Computed values

formula  space group  case  functional  atomic volume [Å³ per atom]
PbAg$_2$GeTe$_4$  Ama2  -1.6% (001) biaxial strain  PET-OMat-S (machine-learned potential)  32.1